Simulation summary

Si-site vacancy close to the interface of a HfO2/SiO2 bilayer on Si(001), 1.7 Å inside the Si at interface 1, the upper (001) face against SiO2, a site bonded to 4 Si, Fermi level at Si VBM, with Si as reservoir / HISS (remark: one site in one model; a nearby site is lower; a lower state of another sort isn't counted; the defect moves or rebonds away from this site; includes a wider rearrangement of the stack; not checked against measurements) / E_f (q = +1) 3.22 eV